First-principles data

| formula | symmetry | system | experiment | theory | remark | result |
|---|---|---|---|---|---|---|
| Pt₃CuMo₄ | Amm2 | - | - | r2SCAN | - | dimensionless electron–phonon coupling λel-ph 0.399; average distance an electron travels between collisions at 300 K 5.089 nm |
| Sn₂Mg₂GeO₈ | C2 | - | - | PBEsol | without LO-TO splitting | maximum zone-center phonon frequency (no LO-TO splitting) 678 cm-1 |
| SnIn | P4/mmm | at a pressure of 2 GPa | SnIn (phase not stated) at ambient pressure: band gap = 0 eV (a metal, no gap) | optB88-vdW | - | theoretical Eg 0.0 eV |
| Cr₂Mo₆Ti₃Zr | R3m | fixed Hf₃ZrMo₆Cr₂ cell | - | r2SCAN | - | density of states within about 0.4 eV of the Fermi energy 0.676 states/eV per atom |
| PbLaO₂Cl | P2₁/m | - | - | PBEsol | - | formation energy -2.4 eV per atom |
| MgLiRbSe₂ | I-4m2 | - | - | PBEsol | - | electron effective mass 0.22 m₀ |
| Ga₂InBAs₄ | R3m | -0.8% biaxial strain parallel to (0001) | - | HSE06 | - | strain energy 1.381 meV/atom; mean in-plane normal stress in the tension-positive convention -1.288 GPa |
| AgTi₆Sb₂ | P-62m | - | - | PBEsol | - | resistivity ρ at 300 K 74 uOhm cm |
| LaYCo | Immm | +0.8% uniaxial strain along [100] | - | r2SCAN | - | lattice parameter along the a axis 3.648 Å; b 7.231 Å; cell length c 11.90 Å; density ρ 6.068 g/cm^3; mean nearest-neighbor separation 2.688 Å; minimum first-shell distance around La 2.617 Å |
| AlGaBAs₃ | Imm2 | - | - | HSEsol | - | theoretical Eg 1.3 eV |
| SnTi₃ | I4/mmm | - | - | LDA | - | density of states within about 0.2 eV of the Fermi energy 1.111 states/eV per atom; average electron speed at the Fermi level 2.418 10⁵ m/s |
| TiHf₃O₈ | C2/m | fixed Hf₃ZrO₈ cell | - | PBEsol | - | lowest optical-branch frequency at the BZ center (negative for an imaginary mode) -106.0 cm-1 |
| SnBaO₃ | R-3c | fixed PbSnO₃ cell | - | PBEsol | - | mean nearest-neighbor separation 2.195 Å; mean distance d_avg of the 3 nearest atoms from the Ba site 2.831 Å |
| MgO | - | - | band gap = 7.6 eV | HSE06 | - | theoretical lowest direct band-gap energy E_dir 6.541 eV |
| MgCaRb₂F₆ | Fm-3m | - | - | LDA | doubtful | orientationally averaged effective hole mass (harmonic average) 2.942 m₀ |
| WVHfSi₆ | Fmm2 | - | - | LDA | - | average volume per atom 14 Å^3/atom |